Simulation summary

DFT (r2SCAN) predicts that one N atom replacing one O atom in amorphous Ga-Zn oxide (Ga:Zn atomic ratio 1:1) (defect charge state 0, first coordination shell of N: 2 Ga at 1.89 and 1.91 Å, 1 Zn at 1.93 Å) (remark: a learned potential made the glass) has a Bader charge of that N of -1.17 e.
DFT (r2SCAN) predicts that nitrogen incorporated in place of oxygen in an amorphous oxide of In, Ga and Zn in the atomic ratio 4:1:1 (charge 0, with N bonded to Ga at 1.95 Å, Zn at 1.99 Å, In at 2.18 Å) (remark: a learned potential made the glass) has a Bader charge of that N of -1.16 e.
DFT (r2SCAN) predicts that nitrogen incorporated in place of oxygen in an amorphous oxide of In, Ga and Zn in the atomic ratio 1:1:2 (defect charge state 0, first coordination shell of N: 2 Zn at 1.88 and 1.91 Å, 1 In at 2.11 Å) (remark: a learned potential made the glass) has a Bader charge of that N of -1.13 e.
DFT (r2SCAN) predicts that N on O's site in amorphous In-Ga oxide (In:Ga = 3:1) (charge 0, with N bonded to Ga at 1.90 Å, In at 2.14 Å, In at 2.18 Å) (remark: a learned potential made the glass) has a Bader charge of that N of -1.15 e.
DFT (r2SCAN) predicts that a single N-for-O substitution in amorphous-phase In2O3 (0 charge state, N coordinated to three In atoms at 2.09, 2.16 and 2.21 Å) (remark: a learned potential made the glass) has a Bader charge of that N of -1.10 e.
DFT (r2SCAN) predicts that a single N-for-O substitution in amorphous-phase InGaZnO4 (charge 0, with N bonded to Ga at 1.95 Å, In at 2.18 Å, In at 2.24 Å, In at 2.51 Å) (remark: a learned potential made the glass) has a Bader charge of that N of -1.18 e.
DFT (r2SCAN) predicts that one N atom replacing one O atom in amorphous In-Zn oxide (In:Zn atomic ratio 1:3) (charge 0, with N bonded to Zn at 1.93 Å, Zn at 1.95 Å, Zn at 2.00 Å, Zn at 2.02 Å) (remark: a learned potential made the glass) has a Bader charge of that N of -1.21 e.
DFT (r2SCAN) gives N on O's site in amorphous Ga-Zn oxide (Ga:Zn = 2:1) (charge 0, with N bonded to Ga at 1.87 Å, Ga at 1.88 Å, Zn at 1.93 Å) (remark: a learned potential made the glass) a Bader charge of that N of -1.17 e.
DFT (r2SCAN) gives a single N-for-O substitution in amorphous-phase Ga2O3 (0 charge state, N coordinated to three Ga atoms at 1.88, 1.89 and 1.92 Å) (remark: a learned potential made the glass) a Bader charge of that N of -1.17 e.
DFT (r2SCAN) predicts that N on O's site in amorphous In-Ga oxide (In:Ga = 1:2) (charge 0, with N bonded to Ga at 1.87 Å, In at 2.07 Å, In at 2.14 Å) (remark: a learned potential made the glass) has a Bader charge of that N of -1.14 e.
DFT (r2SCAN) gives N on O's site in amorphous In-Ga-Zn oxide (In:Ga:Zn = 2:3:1) (charge 0, with N bonded to Ga at 1.92 Å, In at 2.11 Å, In at 2.18 Å) (remark: a learned potential made the glass) a Bader charge of that N of -1.11 e.
DFT (r2SCAN) predicts that nitrogen incorporated in place of oxygen in an amorphous oxide of In, Ga and Zn in the atomic ratio 5:1:6 (q = 0, N bound to Ga (1.89 Å), In (2.19 Å) and In (2.19 Å)) (remark: a learned potential made the glass) has a Bader charge of that N of -1.11 e.
DFT (r2SCAN) predicts that nitrogen incorporated in place of oxygen in an amorphous oxide of In, Ga and Zn in the atomic ratio 2:1:2 (q = 0, N bound to Zn (1.87 Å), In (2.14 Å) and In (2.20 Å)) (remark: a learned potential made the glass) has a Bader charge of that N of -1.13 e.
DFT (r2SCAN) gives N on O's site in amorphous In-Ga-Zn oxide (In:Ga:Zn = 2:1:3) (charge 0, with N bonded to Zn at 1.91 Å, In at 2.08 Å, In at 2.14 Å) (remark: a learned potential made the glass) a Bader charge of that N of -1.12 e.
DFT (r2SCAN) predicts that nitrogen incorporated in place of oxygen in an amorphous oxide of In, Ga and Zn in the atomic ratio 2:1:1 (0 charge state, N coordinated to three In atoms at 2.04, 2.08 and 2.11 Å) (remark: a learned potential made the glass) has a Bader charge of that N of -1.07 e.
DFT (r2SCAN) gives nitrogen incorporated in place of oxygen in an amorphous oxide of In, Ga and Zn in the atomic ratio 3:1:1 (defect charge state 0, first coordination shell of N: 2 Zn at 1.89 and 1.96 Å, 1 In at 2.14 Å) (remark: a learned potential made the glass) a Bader charge of that N of -1.12 e.
DFT (r2SCAN) predicts that N on O's site in amorphous In-Ga oxide (In:Ga = 2:1) (charge 0, with N bonded to Ga at 1.94 Å, Ga at 1.98 Å, In at 2.10 Å) (remark: a learned potential made the glass) has a Bader charge of that N of -1.14 e.
DFT (r2SCAN) gives one N atom replacing one O atom in amorphous Ga-Zn oxide (Ga:Zn atomic ratio 5:1) (0 charge state, N coordinated to three Ga atoms at 1.91, 1.94 and 2.00 Å) (remark: a learned potential made the glass) a Bader charge of that N of -1.16 e.
DFT (r2SCAN) predicts that N on O's site in amorphous In-Zn oxide (In:Zn = 1:2) (charge 0, with N bonded to Zn at 1.93 Å, Zn at 2.00 Å, In at 2.14 Å) (remark: a learned potential made the glass) has a Bader charge of that N of -1.16 e.
DFT (r2SCAN) predicts that nitrogen incorporated in place of oxygen in an amorphous oxide of In, Ga and Zn in the atomic ratio 1:1:4 (charge 0, with N bonded to Zn at 1.94 Å, Zn at 1.97 Å, Zn at 1.99 Å, Zn at 2.02 Å) (remark: a learned potential made the glass) has a Bader charge of that N of -1.24 e.
DFT (r2SCAN) predicts that N on O's site in amorphous Ga-Zn oxide (Ga:Zn = 1:5) (charge 0, with N bonded to Zn at 1.85 Å, Zn at 1.92 Å, Zn at 1.96 Å) (remark: a learned potential made the glass) has a Bader charge of that N of -1.13 e.
DFT (r2SCAN) predicts that one N atom replacing one O atom in amorphous In-Zn oxide (In:Zn atomic ratio 2:1) (charge 0, with N bonded to Zn at 2.06 Å, Zn at 2.08 Å, In at 2.20 Å, In at 2.37 Å) (remark: a learned potential made the glass) has a Bader charge of that N of -1.22 e.
DFT (r2SCAN) predicts that nitrogen incorporated in place of oxygen in an amorphous oxide of In, Ga and Zn in the atomic ratio 1:4:1 (defect charge state 0, first coordination shell of N: 2 Ga at 1.89 and 1.89 Å, 1 Zn at 2.00 Å) (remark: a learned potential made the glass) has a Bader charge of that N of -1.18 e.
DFT (r2SCAN) predicts that N on O's site in amorphous In-Ga-Zn oxide (In:Ga:Zn = 3:2:1) (charge 0, with N bonded to Ga at 1.92 Å, Ga at 1.99 Å, In at 2.19 Å) (remark: a learned potential made the glass) has a Bader charge of that N of -1.11 e.